When the reaction Hf(NEtMe)4 → Hf(NEtMe)3* + NEtMe* (Hf(NEtMe)4 = tetrakis(ethylmethylamido)hafnium) on a-HfO2 with an OH site density of 6.7 sites/nm² (surface cell area 1.19 nm²) is calculated with HSE06-D3(BJ)//r²SCAN+rVV10 (remark: r2SCAN+rVV10 missed its lab check on barriers; crowded by its periodic images; includes a rearrangement of the surface; one patch of a glass that a learned potential made), the reaction barrier from the adsorbed state is 1.30 eV.